DFT results

Crystal, Case, Theory, Remark, Average cation Bader charge in cation layer 13 [e], Average cation Bader charge in cation layer 14 [e], Average cation Bader charge in cation layer 15 [e], Average cation Bader charge in cation layer 16 [e], Average cation Bader charge in cation layer 17 [e]
polar tetragonal (P4mm) PbZr0.5Ti0.5O3(001) slab between the (001) faces of two short-circuited gold electrodes, "17 cation planes thick, ending in PbO, ordered alloy, fcc Au strained to fit the film, abrupt single-domain model, planes counted from the interface that the polarization points away from", r2SCAN+rVV10, not checked against measurements, 1.40, 2.47, 1.40, 2.46, 1.16
polar tetragonal (P4mm) PbTiO3(001) slab between the (001) faces of two short-circuited copper electrodes, "17 cation planes, TiO2 termination, copper (fcc) strained to fit the film, abrupt single-domain model, counting from the interface P is directed away from", r2SCAN+rVV10, not checked against measurements; the electrode is strained by up to 8.7%, 2.30, 1.43, 2.28, 1.42, 2.08
SrRuO3/t-PbTiO3 (P4mm)/SrRuO3 (001) junction with RuO2-terminated electrodes at zero bias (short circuit), "17 cation planes, terminated by PbO, cubic perovskite SrRuO3 electrode lattice-matched to the film by strain, abrupt single-domain supercell, the film's outermost cations at the top interface exchanged entirely for Ca, polarized toward that Ca-substituted interface, plane 1 at the other interface", r2SCAN+rVV10, not checked against measurements, 1.44, 2.31, 1.43, 2.29, 1.62